First-principles data

We ran HSE06 on r2SCAN geometries on cubic SrTiO3 (Pm-3m) with a 6.25% Zr fraction on the Ti sublattice (1.0×10²¹ cm⁻³) (periodic dopants in charge state q = 0, undoped lattice parameters from r2SCAN, w/o SOC) (remark: not checked against measurements; forms that distort the whole host were lower) and found that its number of itinerant carriers in the host bands per dopant is 0.00 and its calculated E_LUMO − E_HOMO of the doped cell over the sampled k-points is 3.378 eV.
We ran TASK on r2SCAN+rVV10 geometries on Br-doped 2H-MoS2 (P63/mmc) with 1% of S sites substituted (3.7×10²⁰ cm⁻³) (bulk layered host, neutral dopants in periodic supercell geometry, lattice held at undoped r2SCAN+rVV10 values, site sym. m, w/o SOC) (remark: not checked against measurements; another form is close in energy, and other methods may prefer it; one dopant per cell can't show mixed charge states) and found that its number of itinerant carriers in the host bands per dopant is 0.00.
When heavily doped InAs (F-43m) with 1.56% substitution of In by Al ([Al] = 2.8×10²⁰ cm⁻³) (periodic dopant array, charge state q = 0, cell fixed to the undoped r2SCAN+rVV10 lattice, no SOC) is calculated with TASK on r2SCAN geometries (remark: not checked against measurements), the number of itinerant carriers in the host bands per dopant is 0.00.
When Se-doped 2H-MoTe2 (P63/mmc) with 2.08% of Te sites substituted (5.4×10²⁰ cm⁻³) (layered crystal in bulk form, neutral dopant superlattice, r2SCAN+rVV10 cell parameters of the undoped host, SOC excluded) is calculated with TASK on r2SCAN+rVV10 geometries (remark: not checked against measurements), the number of itinerant carriers in the host bands per dopant is 0.00.
We ran HSE06 on r2SCAN+rVV10 geometries on 2H-WSe2 (P63/mmc) with Si on 2.08% of the Se sites (6.7×10²⁰ cm⁻³) (bulk layered crystal, periodic array of neutral dopants, at the undoped r2SCAN+rVV10 lattice, no spin-orbit coupling) (remark: not checked against measurements; one dopant per cell can't show mixed charge states) and found that its number of itinerant carriers in the host bands per dopant is 0.00.
When cubic SrTiO3 (Pm-3m) with a 6.25% Ce fraction on the Ti sublattice (1.0×10²¹ cm⁻³) (periodic dopants in charge state q = 0, undoped lattice parameters from r2SCAN, w/o SOC) is calculated with r2SCAN (remark: not checked against measurements; forms that distort the whole host were lower), the number of itinerant carriers in the host bands per dopant is 0.00.
We ran LAK on r2SCAN geometries on hexagonal SiC (4H, P6₃mc) containing 7.6×10²⁰ S atoms/cm³ in place of 1.56% of the Si atoms (periodic array of neutral dopants, hexagonal site beside 4 C, at the undoped r2SCAN lattice, site symmetry m, no SOC) (remark: not checked against measurements; another form is close in energy, and other methods may prefer it; one dopant per cell can't show mixed charge states) and found that its number of itinerant carriers in the host bands per dopant is 0.00.
We ran LAK on r2SCAN+rVV10 geometries on 2H-MoTe2 (P63/mmc) with Br on 2.08% of the Te sites (5.4×10²⁰ cm⁻³) (bulk layered crystal, periodic array of neutral dopants, at the undoped r2SCAN+rVV10 lattice, site symmetry m, no spin-orbit coupling) (remark: not checked against measurements; another form is close in energy, and other methods may prefer it; one dopant per cell can't show mixed charge states) and found that its number of itinerant carriers in the host bands per dopant is 0.00.
We ran LAK on r2SCAN+rVV10 geometries on S-doped 2H-MoTe2 (P63/mmc) with 1% of Te sites substituted (2.6×10²⁰ cm⁻³) (layered crystal in bulk form, neutral dopant superlattice, r2SCAN+rVV10 cell parameters of the undoped host, SOC excluded) (remark: not checked against measurements) and found that its number of itinerant carriers in the host bands per dopant is 0.00.
When heavily doped GaP (F-43m) with 3.12% substitution of Ga by Sc ([Sc] = 7.7×10²⁰ cm⁻³) (periodic dopants in charge state q = 0, undoped lattice parameters from r2SCAN, w/o SOC) is calculated with r2SCAN (remark: not checked against measurements), the number of itinerant carriers in the host bands per dopant is 0.00.
When InSb (F-43m) with Al on 3.12% of the In sites (4.5×10²⁰ cm⁻³) (periodic array of neutral dopants, at the undoped r2SCAN+rVV10 lattice, no spin-orbit coupling) is calculated with LAK on r2SCAN geometries (remark: not checked against measurements), the number of itinerant carriers in the host bands per dopant is 0.00.
We ran LAK on r2SCAN+rVV10 geometries on 2H-WSe2 (P63/mmc) with Re on 2% of the W sites (3.2×10²⁰ cm⁻³) (bulk layered crystal, periodic array of neutral dopants, at the undoped r2SCAN+rVV10 lattice, site symmetry mm2, no spin-orbit coupling) (remark: not checked against measurements; another form is close in energy, and other methods may prefer it; one dopant per cell can't show mixed charge states) and found that its number of itinerant carriers in the host bands per dopant is 0.00.